Ca$_2$Zn$_5$Ge (Cmcm, #63)
functional: DFT (r2SCAN)
cell volume per atom: 19 Å³ per atom

C$_{17}$H$_{16}$Cl$_2$FePdS$_2$ (P$\bar{1}$, #2)
functional: r²SCAN+rVV10
cell volume per atom: 11 Å³ per atom